DFT results

| formula | system | functional | remark | result |
|---|---|---|---|---|
| Ga vacancy near the pseudomorphic Al$_{0.25}$Ga$_{0.75}$N/GaN(0001) interface | 3.5 Å from interface 2 into the Al$_{0.25}$Ga$_{0.75}$N facing the N-polar (000-1) face of GaN, bonded to 4 N | DFT (r2SCAN) | one site in one model; the same calculation in HSE06 missed its lab check | transition level above valence band of GaN (0/-1) 0.88 eV; transition level above valence band of GaN (-1/-2) 1.25 eV; transition level above valence band of GaN (-2/-3) 1.63 eV |
| H interstitial near the SiO$_{2}$/GaN(1-100) interface | depth of 4.6 Å in amorphous SiO$_{2}$ from interface 1, 1 O neighbor(s) in charge state +1, 1 Si neighbor(s) in charge state -1 | HISS | one site in one model; its depth differs with its charge; the same calculation in HSE06 missed its lab check | transition level above valence band of GaN (+1/-1) 4.06 eV |
| Ga dangling bond back-bonded to three N atoms near the Si$_{3}$N$_{4}$/GaN(1-100) interface | within GaN, 0.6 Å from interface no. 1 | DFT (r2SCAN) | one site in one model; one charge is only metastable; the same calculation in HSE06 failed its lab check on Si and SiC | transition level above valence band of GaN (+1/0) 2.44 eV; transition level above valence band of GaN (0/-1) 3.01 eV |
| (V_N + F) near the interface of GaN(0001) with overlying HfO$_{2}$ | interface 1 (HfO$_{2}$ on Ga-polar GaN(0001)), 1.5 Å into the GaN | TASK | one site in one model; includes a wider rearrangement of the stack; its depth differs with its charge; the same calculation in HSE06 missed its lab check | transition level above valence band of GaN (+2/0) 2.20 eV |
| V_O defect in the interface region of Al$_{2}$O$_{3}$ on GaN(0001) | 1.1 Å into amorphous Al$_{2}$O$_{3}$ from interface 2 (N face, (000-1), of GaN) | DFT (r2SCAN) | one site in one model; one charge is only metastable; the glass itself may hold the carrier; the defect moves or rebonds away from this site; the same calculation in HSE06 missed its lab check | transition level above valence band of GaN (0/-1) 3.08 eV |
| •N≡Ga3 dangling bond with an added F, near the interface of Al$_{2}$SiO$_{5}$ on GaN(0001) | interface 2 (Al$_{2}$SiO$_{5}$ on N-polar GaN(000-1)), 1.2 Å into the GaN | DFT (r2SCAN) | one site in one model; a metastable level in HSE06; a lower structure may be missing; the passivant doesn't stay bonded at the defect; the defect moves or rebonds away from this site; the carrier is trapped on other atoms nearby; its depth differs with its charge; the same calculation in HSE06 missed its lab check | transition level above valence band of GaN (+1/-1) 0.09 eV |